Calculated properties

Sr4N2BrI [R-3m], O substituting for N, 1 in 8 | DFT-HSE06 (remark: doubtful: it includes the strain energy of another functional's geometry) | energy of substitution -2.60 eV
Ti2CN [P3m1], Mn_Ti (site 6 of 6), 1 of 24 replaced | MACE-MPA-0 (machine-learned potential) | energy of substitution 3.42 eV
Zr2Ni2P3 [P-1], Pt_Ni (site 1 of 2), 1 of 8 replaced | DFT-PBEsol | energy of substitution 0.50 eV
Ba3ZrRu2O9 [P63/mmc], Cr substituting for Ru, 1 in 4 | DFT-r2SCAN (remark: doubtful) | energy of substitution -3.90 eV
MnAu4Al2 [I4/mmm], Mg_Mn, 1 of 4 replaced | DFT-PBEsol | energy of substitution -0.70 eV
Li8Rh4AlGa3 [P-43m], Hg_Ga, 1 of 6 replaced | optB88-vdW (remark: doubtful: it includes the strain energy of another functional's geometry) | energy of substitution 1.02 eV
Mg3Cu8Zn [Cm], Pt_Cu (site 3 of 4), 1 of 24 replaced | DFT-PBEsol | energy of substitution -1.05 eV
Ca4Al6O13 [I-43m], Rh_Al, 1 of 12 replaced | r2SCAN+D3(BJ) | energy of substitution 8.51 eV
Ta2Si [I4/mcm], Mo_Ta, 1 of 16 replaced | optB88-vdW (remark: doubtful: it includes the strain energy of another functional's geometry) | energy of substitution 0.40 eV
Pd2Si [Fm-3m], As_Si, 1 of 8 replaced | r2SCAN+SOC | energy of substitution 0.98 eV
HfRhNiZn [I-4m2], Zr_Hf, 1 of 8 replaced | TM (remark: doubtful: it includes the strain energy of another functional's geometry) | energy of substitution 0.19 eV
wurtzite CdSe [P63mc], Hg substituting for Cd, 1 in 18 | TM (remark: doubtful: it includes the strain energy of another functional's geometry) | energy of substitution 0.83 eV
LiNbO3-type ZnGeO3 [R3c], Se_Ge, 1 of 8 replaced | MACE-MPA-0+D3(BJ) (machine-learned potential) | energy of substitution 3.91 eV
Ti6N [P-31m], O_N, 1 of 4 replaced | DFT (LDA) (remark: doubtful: it includes the strain energy of another functional's geometry) | energy of substitution -1.75 eV
SrRh2Ga2 [Cmme], Si_Ga (4-fold site), 1 of 12 replaced | r2SCAN+D3(BJ)-ATM | energy of substitution -0.29 eV
chalcopyrite AgGaSe2 [I-42d], Zn substituting for Ga, 1 in 10 | r2SCAN+D3(BJ)-ATM | energy of substitution 0.70 eV
Sc4C3 [I-43d], Na substituting for Sc, 1 in 16 | DFT-PBEsol (remark: doubtful) | energy of substitution 4.23 eV
chalcopyrite MgSnSb2, In_Mg, 1 of 10 replaced | DFT-r2SCAN (remark: doubtful) | energy of substitution 0.77 eV
CoZnSb [F-43m], Pb_Sb, 1 of 8 replaced | DFT-HSE06 (remark: doubtful: it includes the strain energy of another functional's geometry) | energy of substitution 1.17 eV
L12 Ni3Ge, Re_Ni, 1 of 24 replaced | r2SCAN+rVV10 | energy of substitution 1.75 eV
Mg3V2O8 [Cmce], Na_Mg (site 2 of 2), 1 of 6 replaced | DFT-PBEsol | energy of substitution 4.33 eV
D022 HfGa3 [I4/mmm], Sn substituting for Ga (site 2 of 2), 1 in 27 | DFT (LDA) (remark: doubtful: it includes the strain energy of another functional's geometry) | energy of substitution 0.25 eV
ZrWC2 [P3], Hf_Zr (6-fold site), 1 of 9 replaced | TM (remark: doubtful: it includes the strain energy of another functional's geometry) | energy of substitution -0.21 eV
Co2Al5 [P6_3/mmc], Cu_Co (6-fold site), 1 of 8 replaced | PET-OMat-S (machine-learned potential) | energy of substitution 1.23 eV
ZrTa5Al2C4 [P-3m1], Ti substituting for Ta (site 3 of 3), 1 in 20 | SevenNet-l3i5 (machine-learned potential) | energy of substitution -0.70 eV
triclinic KGeTe3 [No. 2], substitutional rubidium impurity at the potassium site, 1 out of 6 | r2SCAN+SOC (remark: doubtful: it includes the strain energy of another functional's geometry) | energy of substitution -0.10 eV
Fe4GaAl3 [Pmmm], Os substituting for Fe (next to 8 Al), 1 in 16 | optB88-vdW (remark: doubtful: it includes the strain energy of another functional's geometry) | energy of substitution 0.02 eV
Mg5Pd4Sn [P4/mmm], Ca_Mg (site 3 of 3), 1 of 20 replaced | DFT-r2SCAN | energy of substitution -0.23 eV
GaAlAsSb [P3m1], Se_Sb (next to 4 Ga), 1 of 9 replaced | MS1 (remark: doubtful: it includes the strain energy of another functional's geometry) | energy of substitution 0.09 eV
Ta3B2 [P4/mbm], Ca substituting for Ta (12-fold site), 1 in 18 | DFT-PBEsol | energy of substitution 4.29 eV
Sc2AlN [P6_3/mmc], Zn_Al, 1 of 8 replaced | DFT-HSE06 | energy of substitution 0.58 eV
Ag3AsSe4 [P-43m], Ge_As, 1 of 4 replaced | optB86b-vdW (remark: doubtful: it includes the strain energy of another functional's geometry) | energy of substitution -0.89 eV